Calculated properties

Zinc on the bismuth site in LiSn2BiSe4 (space group #10) (site fraction 1/4) was studied in optB88-vdW (remark: doubtful: it includes the strain energy of another functional's geometry), where its substitution energy equals 0.22 eV.

Ti substituting for Ga in MnGaGe (space group P4/nmm) (1 in 8) was studied in r²SCAN (remark: doubtful), where its substitution energy equals -0.44 eV.

Silicon on the gallium site (site 1 of 4) in Ga4AlP3As2 (space group #160) (site fraction 1/16) was studied in SevenNet-l3i5 (machine-learned potential), where its substitution energy equals 0.65 eV.

Tellurium on the selenium site (next to 2 Pd and 1 Sn) in PdSnSe4 (space group #12) (site fraction 1/24) was studied in rVV10, where its substitution energy equals 0.14 eV.

Within GGA-PBEsol, tungsten on the niobium site (6-fold site) in Nb2V2C3 (space group #160) (site fraction 1/8) is found to have a substitution energy of 1.03 eV.

Aluminum on the indium site (site 1 of 3) in Ag2In (space group #187) (site fraction 1/16) was studied in r2SCAN+SOC (remark: doubtful: it includes the strain energy of another functional's geometry), where its substitution energy equals 0.05 eV.

Zinc on the aluminum site (next to 3 P and 1 Sb) in Ga3AlP3Sb (space group #156) (site fraction 1/6) was studied in r2SCAN+rVV10, where its substitution energy equals 0.28 eV.

Within HSE, vanadium on the tantalum site (site 2 of 2) in Ta2WMoN4 (space group #10) (site fraction 1/8) (remark: doubtful: the cells may differ in a second way, such as a distortion that only some of them made, so their differences needn't come from the stated change) is found to have a substitution energy of -0.05 eV.

Within HSE, indium on the magnesium site in MgTiZn (space group #129) (site fraction 1/8) is found to have a substitution energy of 0.01 eV.

Titanium on the hafnium site in Be17Hf2 (space group #166) (site fraction 1/4) was studied in MACE-MPA-0 (machine-learned potential), where its substitution energy equals 0.30 eV.

Within GGA-PBEsol, Sn substituting for As in Ba2As (space group Pnma) (1 in 8) is found to have a substitution energy of 0.73 eV.

Hafnium on the lanthanum site (site 3 of 3) in BaLa5Sb6 (space group #12) (site fraction 1/15) was studied in HSE, where its substitution energy equals 1.47 eV.